DFT results

ωB97X-D3(BJ) run on gaseous SnMe3(tBu), name: (tert-butyl)trimethyltin finished: Hirshfeld charge q(Sn) = 0.49 e, Hirshfeld partial charge on each Me ligand = -0.13 e, Hirshfeld charge on the tert-butyl group = -0.10 e
HSE06 + Boltzmann transport with a constant mean free path run on Zr2Ni2Sn [P42/mnm], r2SCAN structure (remark: not checked against measurements) finished: orbital magnetoresistance with the field perpendicular to the current (three-axis average, field × mean free path = 100 T nm) = 3.8 %, orbital magnetoresistance with the field perpendicular to the current (three-axis average, field × mean free path = 1000 T nm) = 93 %, longitudinal Lorentz-force magnetoresistance Δρ/ρ_0 (three-axis mean, B × mean free path = 100 T nm) = 1.3 %, longitudinal Lorentz-force magnetoresistance Δρ/ρ_0 (three-axis mean, B × mean free path = 1000 T nm) = 20 %
PBEsol ΔSCF on r2SCAN+rVV10 geometries run on bare amorphous InGaZnO4, surface O atom (bonded to Ga and In, and to In of the adsorbate; 0.2 Å below the adsorbate-free surface's top heavy atom) beside intact adsorbed InCl3, coverage 0.86 per nm² (remark: its lab check passed, but had no case like this; one small patch, and a learned potential made the glass) finished: E_B(O 1s) (adsorbate-free surface E_vac = 0, calibrated to one experimental line) = 536.33 eV, binding energy offset of the oxygen 1s photoemission peak from the substrate's own peak = 0.24 eV
r2SCAN ΔSCF on r2SCAN+rVV10 geometries run on Ru(0001) with 1 ML of H in fcc sites, Si atom (in C6H19N2Si, which has no bond to the surface; bonded to 2 N and 2 C) of reacted SiMe2(NMe2)2 (turned into C6H19N2Si (with H from the slab, with no bond to the surface)), coverage 0.99 per nm² (remark: not checked against measurements; other products may be lower; the hole is probably overscreened in this small cell; a charge-transfer final state, so the main line may lie higher) finished: core-level Si 2p3/2 binding-energy shift (relative to Si bonded to 2 N and 2 C in gaseous SiMe2(NMe2)2, after adding the adsorbate-free surface's work function) = 2.12 eV, final-state (screening) part of the Si 2p3/2 shift (relative to Si bonded to 2 N and 2 C in gaseous SiMe2(NMe2)2, after adding the adsorbate-free surface's work function) = -1.15 eV
HSE06 on r2SCAN geometries run on β-Ga2O3:Ta (C2/m) with [Ta] = 1.6×10²¹ cm⁻³ (4.17% of the Ga sites), periodic array of neutral dopants, site beside 6 O, at the undoped r2SCAN lattice, no spin-orbit coupling (remark: not checked against measurements) finished: ratio of doped to pristine band group velocity at the Fermi level, with supercell folding corrected for = 1, retained spectral weight (unfolded band, Fermi surface) = 96 %, relative Ta weight in the band's Fermi-surface states = 1.5 %, wavefunction weight of the undoped band on the replaced atom at k_F = 2.1 %
r2SCAN run on amorphous In-Ga oxide (In:Ga = 3:1), In atom (with a share of the trapped electrons; neighbours O at 2.07, 2.22, 2.23 and 2.34 Å; H at 1.70 Å; nearest metal Ga at 2.88 Å; 1.7 Å from the defect) at an O vacancy holding one H (charge -1; as H on metal; the missing O was bonded to 4 In; nearest metals Ga at 1.6 Å, In at 2.2 Å, In at 2.3 Å, In at 2.6 Å and In at 3.7 Å) (remark: such values missed their lab check, which had only other elements; a learned potential made the glass; it may ionize in a larger cell; metals trap two of the electrons, and in HSE06 such forms are almost never as stable as charge +1) finished: ¹¹⁵In C_Q = -502 MHz, η (EFG) = 0.45
HSE06 ΔSCF on r2SCAN+rVV10 geometries run on hydroxylated anatase TiO2(001), with 4.7 terminal OH per nm², Ti atom (in C6H18N3Ti; bonded to 3 N, and to O of the surface) of the adsorbed product of the step O-H* + Ti(NMe2)4 → O-Ti(NMe2)3* + HNMe2, coverage 0.78 per nm² (remark: not checked against measurements; the real surface's full reconstruction is left out; the product may have lower forms; less sure for a transition metal in a compound) finished: core-level Ti 2p3/2 binding-energy shift (relative to Ti bonded to 4 N in gaseous Ti(NMe2)4) = 0.42 eV
a collision-limit estimate on ωB97M-V//PBE0-D3(BJ) with Lindemann falloff run on gas-phase reaction Al(CH2CHCH2)Cl2 → AlCl2 + CH2CHCH2 (remark: not checked against measurements) finished: upper-limit log10 k (k in s⁻¹) at 300 °C with 100 Pa of N2 as bath gas = -7.6
transition-state theory with Eckart tunneling on r2SCAN-D4//ωB97X-D3(BJ) run on gas-phase oxidative-addition pathway from Pt(CH2CHCH2)2 + H2 to PtH2(CH2CHCH2)2 (remark: the same calculation in ωB97M-V missed its lab check on rates; may be far slower at low pressure) finished: log₁₀ of the rate coefficient in cm³ molecule⁻¹ s⁻¹ at 100 °C in the high-pressure limit = -21.6, log₁₀ of the rate coefficient in cm³ molecule⁻¹ s⁻¹ at 200 °C in the high-pressure limit = -19.5, log₁₀ of the rate coefficient in cm³ molecule⁻¹ s⁻¹ at 300 °C in the high-pressure limit = -18.2, log₁₀ of the rate coefficient in cm³ molecule⁻¹ s⁻¹ at 400 °C in the high-pressure limit = -17.2
ωB97M-V/SMD//B3LYP-D4 run on aqueous reaction H2O + H14OSi9 (SMILES O[Si]12[SiH2][SiH]3[SiH2][SiH]([SiH2][SiH]1[SiH2]3)[SiH2]2) → H16O2Si9 (SMILES O[Si]1(O)[SiH2][SiH]2[SiH2][SiH2][SiH2][SiH]([SiH2]2)[SiH2]1), undissociated molecules at 1 mol/L in pure water, no explicit solvent (remark: checked against only a few measurements) finished: Δ_rG(25 °C) = -75.3 kJ/mol, ΔE_rxn (electronic) = -95.9 kJ/mol
r2SCAN run on wurtzite ZnO [P63mc], Cu on Zn's site next to Sn on Zn's site, charge +1, atom: O with 1 Sn at 1.95 Å, 2 Zn at 2.01 Å and 1 Cu at 2.31 Å, 2.0 Å from the defect finished: net Bader charge on O in the ground state = -1.24 e, change in O Bader charge relative to the perfect crystal = 0.03 e
transition-state theory on r2SCAN+rVV10 run on pristine Co(0001), reaction Ru(EtCp)2 → Ru(EtCp)* + EtCp* (Ru(EtCp)2 = bis(ethylcyclopentadienyl)ruthenium) at a full inhibitor layer of (dimethylamino)trimethylsilane (bound by SiMe3(NMe2) → SiC5H14N* + ½ H2; 2.0 per nm²), less one molecule per cell,, 1.47 nm² cell, gas at 10 Pa (remark: not checked against measurements; from a constrained structure, not a true saddle; the product can fall back, so it assumes a further step that takes 1 s; with estimated vibrations) finished: log10 of net reaction events per site per second at 150 °C, disregarding competing reactions = 2.1, log10 of net reaction events per site per second at 250 °C, disregarding competing reactions = 1.6, log10 of net reaction events per site per second at 350 °C, disregarding competing reactions = 0.3